DFT results

| formula | symmetry | functional | volume [Å³/atom] |
|---|---|---|---|
| TaSeS | P3m1 | r2SCAN+D4 | 21.1 |